{"compound": "barium indium vanadium oxide Ba2InV3O11", "space_group": "P21/c", "method": "r²SCAN", "mean electron effective mass [electron masses]": 8.20}
{"compound": "Mg-Ir-Ga compound MgIrGa2", "space_group": "Cmcm", "method": "r²SCAN", "volume [Å³ per atom]": 16.7}
{"compound": "calcium rhodium platinum silicide Ca2RhPt3Si4", "space_group": "P-4m2", "method": "r²SCAN", "reflectance (450 nm) [%]": 51, "reflectance (550 nm) [%]": 60, "reflectance (633 nm) [%]": 57, "reflectance (650 nm) [%]": 58}
{"compound": "gallium molybdenum oxide GaMoO3", "space_group": "C2/c", "method": "HSE06", "calculated least direct gap [eV]": 2.54}
{"compound": "KLiPaS3", "space_group": "Cmcm", "method": "HSE06", "calculated band gap [eV]": 2.39}
{"compound": "Ca4SiI4", "space_group": "C2/m", "method": "r2SCAN+rVV10", "electron density of states mass [m_e]": 1.1, "effective density of conduction states at 300 K [per cm³]": 3e+19, "distance to the next conduction band [eV]": 0.67, "hole mass [m_e]": 0.91, "hole density of states mass [m_e]": 2.3, "effective density of valence states at 300 K [per cm³]": 8.5e+19}
{"compound": "Sc-Pd-Ga-Al compound Sc4PdGa2Al", "space_group": "R-3m", "method": "r²SCAN", "nearest neighbours (Sc–Pd) [Å]": 2.83, "nearest neighbours (Sc–Ga) [Å]": 2.86, "nearest neighbours (Sc–Al) [Å]": 2.92}
{"compound": "Hf-Ti-Rh compound Hf2TiRh", "space_group": "P4/mmm", "method": "r²SCAN", "mean Bader basin volume (Hf) [Å³]": 17.1, "mean Bader basin volume (Ti) [Å³]": 13.9, "mean Bader basin volume (Rh) [Å³]": 25.1}
{"compound": "L21 Rh2MnSi", "method": "r²SCAN", "plasma frequency [eV]": 4.71, "rms Fermi velocity [×10⁵ m/s]": 6.54, "resistivity times mean free path [×10⁻¹⁶ Ω m²]": 15.7, "spin polarisation of current [%]": 98}
{"compound": "barium rhenium oxide Ba4Re6O19", "space_group": "I23", "method": "r²SCAN", "plasma frequency [eV]": 1.63, "rms Fermi velocity [×10⁵ m/s]": 2.07, "resistivity times mean free path [×10⁻¹⁶ Ω m²]": 42.3}
{"compound": "cesium strontium holmium chloride CsSrHoCl6", "space_group": "P312", "method": "r2SCAN+rVV10", "nearest neighbours (Ho–Cl) [Å]": 2.63, "nearest neighbours (Sr–Cl) [Å]": 2.88, "nearest neighbours (Cs–Cl) [Å]": 3.43}
{"compound": "yttrium carbide Y2C", "space_group": "Fd-3m", "method": "r²SCAN", "absorption of a small sphere in water (400 to 700 nm) [μm²/μm³]": 19, "absorption of a small sphere in water (700 to 1350 nm) [μm²/μm³]": 7.9}